Task: estimate the DFT-PBEsol result for the sodium lithium gallium telluride NaLiGa<sub>2</sub>Te<sub>4</sub> (P-42c, tetragonal).
Answer: E<sub>f</sub> -0.52 eV/atom

Task: estimate the DFT (r2SCAN) result for 19H-silicon carbide.
Answer: E<sub>f</sub> -0.36 eV/atom
Measurements on SiC (cubic, beta, F-43m) find a formation enthalpy of -65.3 kJ/mol (298.15 K).

Q: What does PET-OMAD-S (machine-learned potential) give for the indium lithium germanide In<sub>2</sub>LiGe (F-43m, cubic)?
A: The E<sub>f</sub> is -0.03 eV/atom.

Task: estimate the MACE-MPA-0+D3(BJ) (machine-learned potential) result for BaCaHfSnO6 (F-43m).
Answer: E<sub>f</sub> -2.99 eV/atom

Task: estimate the DFT-PBE result for Sn2S3Te (P3m1) (remark: doubtful: it includes the strain energy of another functional's geometry).
Answer: E<sub>f</sub> 0.01 eV/atom

Q: What does PET-MAD-S 1.6 (machine-learned potential) give for the indium gallium antimonide In<sub>2</sub>GaSb<sub>3</sub> (P3m1, trigonal)?
A: The E<sub>f</sub> is -0.22 eV/atom.

Q: What does DFT-PBEsol give for Hg2SSe (P4/mmm)?
A: The E<sub>f</sub> is -0.07 eV/atom.

Task: estimate the PET-OMAD-S (machine-learned potential) result for In2Ga5AlP8 (P3m1).
Answer: E<sub>f</sub> -0.34 eV/atom